| crystal | space group | case | method | remark | result |
|---|---|---|---|---|---|
| Al2 Cu1 Ti1 | P4/mmm, #123 | - | rev-vdW-DF2 | - | DOS near EF (about ±0.2 eV) 0.538 states/eV per atom; average Fermi velocity 3.823 10⁵ m/s |
| ordered In₀.₅GaAl₀.₅O₃ | Cm, #8 | - | GGA-PBE | - | ρ 5.456 g/cc; average nearest-neighbor distance ⟨dNN⟩ 1.902 angstrom; unit-cell parameter a 12.59 angstrom; b lattice parameter 3.130 angstrom; c 5.985 angstrom; lattice parameter β (conventional cell) 103.3 degrees |
| CaC2-type BaO₂(001) | - | 10.3 Å film | HSE06@PBE | - | computed Eg 4.05 eV |
| monoclinic NaOH(010) | P2₁/m, #11 | 5.1 Å film | r2SCAN+D3(BJ) | - | ionization energy 4.44 eV |
| PdCoNi | P3m1 | - | LAK | - | magnetic moment 1.00 μ_B/atom |
| SrAl2Si2 | P-3m1 | (11-20) surface, 8.4 Å film | GGA-PBE | - | ionization energy 3.66 eV |
| ordered Cs₀.₇₅Rb₀.₂₅AsO₂ | Pm, #6 | - | r2SCAN meta-GGA | - | ρ 4.306 g/cc; average nearest-neighbor distance ⟨dNN⟩ 2.047 angstrom; unit-cell parameter a 7.709 angstrom; b lattice parameter 5.579 angstrom; c 8.186 angstrom; lattice parameter β (conventional cell) 92.83 degrees |
| C1 Ta1 | I4/mmm, #139 | under -1.6% of biaxial strain in the (001) plane | GGA-PBE | - | DOS near EF (about ±0.4 eV) 0.307 states/eV per atom |
| Hf2 S1 Se2 Te3 Zr1 | Cm, #8 | - | DFT-LDA | doubtful: it includes the strain energy of another functional's geometry | energy of mixing ΔE_mix (reference states: Hf₂ZrSSe₅ and Hf₂ZrSTe₅, both in space group Cm) 5.284 meV atom⁻¹ |
| ordered Ba₁.₅Sr₀.₅S₃ | Imm2, #44 | - | GGA-PBEsol | - | E_form -1.70 eV per atom |
| ordered Ga₀.₅Al₀.₅As | P1, #1 | neutral gallium-on-aluminum antisite (Ga_Al) (site 2 of 2), 36-atom cell, from the pure elements | GGA-PBE | doubtful | defect formation enthalpy ΔHf 0.28 eV |
| C1 Ge3(112̄0) | P3m1, #156 | 7.2 Å film | GGA-PBE | - | EA 4.30 eV |
| Fe1 P1 Te3 | C2/m, #12 | - | r2SCAN meta-GGA | doubtful | DOS near EF (about ±0.2 eV) 0.410 states/eV per atom |
| ordered Sn₀.₂₅Ge₀.₂₅Si₀.₅O₂ | Imm2, #44 | neutral interstitial hydrogen atom (Hᵢ), 36-atom cell, from the pure elements | GGA-PBEsol | - | defect formation enthalpy ΔHf 1.88 eV |
| In1 N6 Sc5(100) | C2/m, #12 | 4.8 Å film | r2SCAN meta-GGA | - | computed Eg 0.00 eV |
| B1 In1 N1 Sb1(112̄0) | P3m1, #156 | 5.4 Å film | GGA-PBEsol | - | DOS near EF (about ±0.2 eV) 0.218 states/eV per atom |
| antiperovskite Sr₃SnO | - | - | PBE+D3(BJ) | doubtful | aggregate compressional wave velocity VP 4.521 km s⁻¹; transverse elastic wave velocity in the polycrystal 2.818 km s⁻¹; ΘD (elastic) 308.9 K |
| NbSe2 | P63/mmc | sheet, 2 layers | PBE+D3(BJ) | - | cleaving energy 0.66 J m⁻² |
| Cl4 Pb1 Sn1 | - | 2D sheet | GGA-PBEsol | - | computed Eg 2.38 eV |
| ordered Ga₀.₆Al₀.₄As₀.₈Sb₀.₂(010) | Imm2, #44 | 4.1 Å film | r2SCAN meta-GGA | doubtful: it includes the strain energy of another functional's geometry | specific surface energy 0.57 J m⁻² |
| dhcp Pd | P63/mmc | - | r2SCAN+rVV10 | - | DOS near EF (about ±0.2 eV) 2.026 states/eV per atom; average Fermi velocity 2.459 10⁵ m/s |
| Co1 Ni1 Ru1 | P3m1, #156 | - | r2SCAN meta-GGA | - | DOS near EF (about ±0.2 eV) 1.094 states/eV per atom; average Fermi velocity 3.510 10⁵ m/s; spin polarization near EF -13.17 %; largest single-site spin moment (m_max) 1.903 Bohr magnetons |
| Li3As | Pm-3m | (111) surface, 9.1 Å film | GGA-PBE | doubtful: it includes the strain energy of another functional's geometry | specific surface energy 0.46 J m⁻² |
| Cd1 Ge2 Si1 Te5 | P3m1, #156 | - | rev-vdW-DF2 | - | unit-cell parameter a 4.134 angstrom; c 16.47 angstrom |